orthorhombic AlCu (Pmma), (100) face | r2SCAN | work function Φ 4.53 eV
tetragonal Mo2NbO6 (P4_2/mnm) | r²SCAN+rVV10 | volumetric mass density 6.15 g/cm³ | energy relative to the most stable decomposition products 56 meV/atom | cohesive energy 6.33 eV atom⁻¹ | density of states at the Fermi level 0.08 per eV per atom
monoclinic Bi3CuO6 (P2/c) | r²SCAN+U | magnetization M 0.00 Bohr magnetons per atom
orthorhombic Ge3O8Si (Cmmm) | r2SCAN | volume per atom 8.9 Å³/atom
triclinic GeO48W12Y11 (P1) | r²SCAN+U | volume per atom 12.9 Å³/atom
NaRh3GeO8 (R-3m) | r2SCAN | magnetization M 0.00 Bohr magnetons per atom
trigonal In7P8Tl (P3m1), (10-10) face | the study of adsorption in HSE06+D4 (starting from r²SCAN+rVV10's structures) | E_ads(O) from HSE06+D4 0.95 eV
trigonal Ag2Ca4NaTe6 (P-3m1), (01-13) face | r2SCAN | work function Φ 4.97 eV